First-principles data

## Mg2HfGeO6 (R3), on the lattice of Mg2TiGeO6
r²SCAN0 results
theoretical smallest direct gap: 7.781 eV

## GaN (P63/mmc), at 4.5 GPa
HSE06@PBE results
theoretical smallest direct gap: 2.785 eV
lab value: GaN (hexagonal, P63mc) at ambient pressure: band gap 3.4 eV